CaBe2Ge2-type TbIr2Si2 / r2SCAN / bulk modulus K 195 GPa